[rev-vdW-DF2//r2SCAN+rVV10] Si(111), with one F on each top Si atom, after adsorbing 10.4 F per nm², 1.15 nm² cell (remark: a rebuilt layer, which a real surface needn't reach; r2SCAN+rVV10 missed its lab check on level shifts): vacuum level shift relative to the unmodified surface, referenced to the electrostatic potential deep in the slab = -0.31 eV
[r2SCAN+rVV10] surface formed by adsorbing HCl on bare Cu2O(111) at an areal density of 0.8 nm⁻², 1.24 nm² cell (remark: a rebuilt layer, which a real surface needn't reach; its electronic state is in doubt): vacuum level shift relative to the unmodified surface, referenced to the electrostatic potential deep in the slab = 0.02 eV
[rev-vdW-DF2//r2SCAN+rVV10] HBr/α-MoO3(010) adsorption system (10.8 molecules nm⁻², initially clean surface), 1.29 nm² cell (remark: a rebuilt layer, which a real surface needn't reach; the slab may be too thin): vacuum level shift relative to the unmodified surface, referenced to the electrostatic potential deep in the slab = -1.11 eV
[HSE06//r2SCAN+rVV10] initially bare SrO-terminated tetragonal SrTiO3(001) surface with 2 F in place of each of 2.5 O per nm², 1.21 nm² cell: vacuum level shift relative to the unmodified surface, referenced to the electrostatic potential deep in the slab = 1.98 eV
[r2SCAN+rVV10] (10-10) surface of β-Si3N4 bearing 4.5 NH2 and 4.5 NH per nm², after 0.8 NH2 per nm² were replaced by Br, 1.32 nm² cell: vacuum level shift relative to the unmodified surface, referenced to the electrostatic potential deep in the slab = 0.40 eV
[RPBE//r2SCAN+rVV10] α-quartz SiO2(10-10) with 7.6 vicinal silanols per nm², after adsorbing 0.8 HCl per nm², 1.31 nm² cell: vacuum level shift relative to the unmodified surface, referenced to the electrostatic potential deep in the slab = 0.16 eV
[RPBE//r2SCAN+rVV10] fluorinated anatase TiO2 (001) surface (4.7 terminal F/nm²) with 6.2 HF/nm² adsorbed, 1.28 nm² cell (remark: a rebuilt layer, which a real surface needn't reach): vacuum level shift relative to the unmodified surface, referenced to the electrostatic potential deep in the slab = -0.40 eV
[HSE06//r2SCAN+rVV10] hexagonal La2O3(0001), originally bare, with an adsorbed HCl density of 0.8 nm⁻², 1.20 nm² cell: vacuum level shift relative to the unmodified surface, referenced to the electrostatic potential deep in the slab = 0.43 eV
[HSE06//r2SCAN+rVV10] initially bare amorphous HfO2, after adsorbing 7.5 HCl per nm², 1.20 nm² cell (remark: a rebuilt layer, which a real surface needn't reach; one patch of a glass that a learned potential made): vacuum level shift relative to the unmodified surface, referenced to the electrostatic potential deep in the slab = 1.26 eV
[HSE06//r2SCAN+rVV10] Ge(111) with 1 ML on-top Cl (one per top Ge) and 1.6 O/nm² adsorbed, 1.25 nm² cell (remark: a rebuilt layer, which a real surface needn't reach; r2SCAN+rVV10 missed its lab check on level shifts): vacuum level shift relative to the unmodified surface, referenced to the electrostatic potential deep in the slab = 0.11 eV
[RPBE//r2SCAN+rVV10] diamond(100)-(2×1), with one H on each dimer atom, after replacing 1.0 H per nm² by Br, 1.01 nm² cell (remark: r2SCAN+rVV10 missed its lab check on level shifts): vacuum level shift relative to the unmodified surface, referenced to the electrostatic potential deep in the slab = 0.45 eV
[RPBE//r2SCAN+rVV10] AlN(10-10) with one NH2 on each top Al and one H on each top N, after adsorption of 8.6 HCl per nm², 0.93 nm² cell (remark: a rebuilt layer, which a real surface needn't reach): vacuum level shift relative to the unmodified surface, referenced to the electrostatic potential deep in the slab = 1.12 eV